GGA-PBEsol gives HfNbPt2Si2 (space group Pmn21) a calculated energy gap of 0.00 eV.